Computed values

Calculations on hexagonal W2Fe3Si in P63/mmc, hexagonal (spins up-up-down) with GGA-PBEsol yield a calculated electronic band gap of 0.00 eV.

With HSE06+D3(BJ), we obtain for Hf2Zr2NbS10 in P3m1 (-0.5% biaxial strain in the (0001) plane) a calculated electronic band gap of 0.00 eV.

With GGA-PBEsol, we obtain for triclinic KAuS2O8 in P-1, triclinic a calculated electronic band gap of 1.89 eV.

Calculations on monoclinic ordered Mg0.5Cd0.5SnTe2 in P2/m, monoclinic with OFR2 yield a calculated electronic band gap of 0.00 eV.

With GGA-PBEsol, we obtain for CuRu4Ni3 in P2/m a calculated electronic band gap of 0.00 eV.

With HSE06, we obtain for monoclinic ordered Rb2Te0.5S0.5Se2 in Cm, monoclinic (+1.6% biaxial strain in the (100) plane) a calculated electronic band gap of 1.77 eV.

With SG4, we obtain for orthorhombic ordered Ba0.5Sr0.5PF5 in Imm2, orthorhombic a calculated electronic band gap of 4.35 eV.

With HSE06, we obtain for monoclinic NbMn2O6 in C2/m, monoclinic a calculated electronic band gap of 0.00 eV.